Simulation summary

SOGGA predicts that Mn$_{2}$FePtNi$_{2}$ (P3m1, no. 156) has a magnetic moment of 1.78 μB/atom.